diamond cubic Si (Fd-3m), N on Si's site next to interstitial O, net spin 1 μB at charge 0 and 0 μB at charge -1 | HSE06 | mass-weighted displacement ΔQ between the charge states (0/-1): 2.18 amu^½ Å | largest displacement of an atom between the charge states (0/-1): 0.29 Å